S2Se4Sn3 [#156] | HSE | computed E_gap 1.13 eV
Cu2NiO4Sn [#10] | TM | largest on-site spin moment 1.597 μ_B
Ti2RuCu [P4/mmm] | r²SCAN | mass per unit volume 7.539 g/cm³ | average nearest-neighbor distance ⟨dNN⟩ 2.651 angstrom | a-axis lattice constant 4.318 angstrom | unit cell dimension c 3.075 angstrom | mean distance between the titanium site and the 12 closest atoms 2.785 angstrom
Rh2Ta [#63], (010) in-plane biaxial strain of -2.4% | r²SCAN (remark: without LO-TO splitting) | highest optical phonon frequency at Γ 244 cm^-1
Ge2Sc [#63] | HSE12s | wavenumber of the lowest-lying optical phonon at the Brillouin zone centre (negative if imaginary) 87.83 cm^-1
CuHg2InTe4 [#8], (010) in-plane biaxial strain of +2.4% | r²SCAN | V/N 33.7 Å³/atom
FeMn2Si [#216], with the lattice vectors of Mn2FeGe | r²SCAN | wavenumber of the lowest-lying optical phonon at the Brillouin zone centre (negative if imaginary) 170.8 cm^-1
RhSc4Zr [#123] | r²SCAN (remark: doubtful) | bulk resistivity × MFP, c direction 28.59 10⁻¹⁶ Ω m²
ZrIrAuAl [F-43m] | GGA-PBEsol | mass per unit volume 12.60 g/cm³ | average nearest-neighbor distance ⟨dNN⟩ 2.790 angstrom | a-axis lattice constant 6.444 angstrom | mean distance between the gold site and the 8 closest atoms 2.790 angstrom
Li5PTe [P4/mmm] | r²SCAN (remark: without LO-TO splitting) | highest optical phonon frequency at Γ 444 cm^-1
Hf2MoS6 [#148] | PBEsol+DMFT | highest long-lived on-site d-electron moment in the paramagnetic (PM) phase 1.560 μ_B | largest instantaneous d-electron local moment 2.243 μ_B
As2Ge2S5 [#164] | HSE | computed min. direct gap 0.901 eV
GeMoP3Ta3 [#38] | GGA-PBEsol | wavenumber of the lowest-lying optical phonon at the Brillouin zone centre (negative if imaginary) 83.10 cm^-1 | total EPC strength λ 0.172 | electronic mean free path at T = 300 K 11.32 nm
C3InNSi3 [#6] | PET-OMat-S (machine-learned potential) | bulk modulus B0 183 GPa
HfMoRhZr [#99], external pressure of 3 GPa | r2SCAN+SOC | density of states N(E) averaged over approximately EF ± 0.2 eV 0.769 states/eV per atom | mean Fermi speed 3.450 10⁵ m/s
CaF4Hg [#123] | HSE | V/N 14.1 Å³/atom